DFT results

At the revTPSS level, the (010) surface plane of lanthanum aluminum oxide LaAlO<sub>3</sub> (space group C2/c) (film thickness 9.8 Å) shows an ionization potential (IP) of 5.26 eV.

According to DFT-PBEsol, a (11-20)-oriented film of rubidium ruthenium fluoride RbRuF<sub>6</sub> (approx. thickness 8 Å, Cl instead of the outermost F) has an ionization potential (IP) of 7.13 eV.

At the DFT-r2SCAN level, the (100) surface plane of Sr<sub>2</sub>Cu<sub>2</sub>ZnO<sub>2</sub>Se<sub>2</sub> (space group I4/mmm) (film thickness 4.0 Å) shows an ionization potential (IP) of 3.04 eV.

At the DFT-PBEsol level, the (11-20) surface of SrGe2 (space group R-3m) (8.2 Å film) shows an ionization potential (IP) of 3.34 eV.

At the TM level, Br<sub>I</sub> in a sheet of calcium iodide CaI<sub>2</sub> (1 out of 24) shows an ionization potential (IP) of 6.85 eV.

According to DFT (LDA), the (010) surface plane of ordered Ge<sub>0.75</sub>Si<sub>0.25</sub> (space group Pmc2<sub>1</sub>) (H-terminated 13.7 Å slab) has an ionization potential (IP) of 4.32 eV.

According to DFT-HSE06, the (110) surface plane of CdSiP<sub>2</sub> chalcopyrite (film thickness 6.0 Å) has an ionization potential (IP) of 5.76 eV.

At the DFT-HSE06 level, the (100) surface plane of potassium phosphide KP (space group P2<sub>1</sub>2<sub>1</sub>2<sub>1</sub>) (film thickness 9.0 Å) shows an ionization potential (IP) of 2.70 eV.

According to DFT-r2SCAN, the (110) surface of SrHOI (space group Pnma) (9.2 Å film) has an ionization potential (IP) of 6.04 eV.

At the SG4 level, the (11-20) surface plane of rubidium zinc phosphide RbZnP (space group P-6m2) (film thickness 6.1 Å) shows an ionization potential (IP) of 3.40 eV.

According to optPBE-vdW, the (100) surface plane of ordered AlAs<sub>0.6</sub>Sb<sub>0.4</sub> (space group Imm2) (film thickness 8.3 Å) has an ionization potential (IP) of 5.33 eV.

At the DFT-HSE06 level, the (11-20) surface plane of corundum-type Ti<sub>2</sub>O<sub>3</sub> (film thickness 7.6 Å) (remark: doubtful: this k-mesh is coarse for a metal) shows an ionization potential (IP) of 4.21 eV.

At the optPBE-vdW level, the (100) surface of Al3PAs2 (space group C2) (17.8 Å film) shows an ionization potential (IP) of 5.60 eV.

According to SCAN+rVV10, the (100) surface of AgGaO2 (space group Pna21) (8.2 Å film) has an ionization potential (IP) of 5.78 eV.

At the DFT-HSE06 level, the (11-20) surface plane of rhombohedral BaCeO<sub>3</sub> (film thickness 9.4 Å) shows an ionization potential (IP) of 5.93 eV.

At the DFT-HSE06 level, the (010) surface plane of ordered CdS<sub>0.5</sub>Te<sub>0.5</sub> (space group Pmc2<sub>1</sub>) (film thickness 22.5 Å) shows an ionization potential (IP) of 5.70 eV.